Computed values

crystal; space group; case; functional; remark; maximum zone-center phonon frequency (no LO-TO splitting) [cm⁻¹]; measured
ordered Ba0.5Ca0.5RuO3; I-42m, tetragonal; -; MACE-MPA-0 (machine-learned potential); without LO-TO splitting; 582; -
Hg2SeTe; P-4m2; +1.8% shear strain between [110] and [001]; PBE; without LO-TO splitting; 136; -
brookite TiO2; Pbca, orthorhombic; -; SevenNet-0 (machine-learned potential); without LO-TO splitting; 799; TiO2 (rutile, P42/mnm): highest zone-centre phonon = 826 cm⁻¹ (Raman-active B2g mode)
MgPbO2; -; isolated sheet; PBE; without LO-TO splitting; 552; -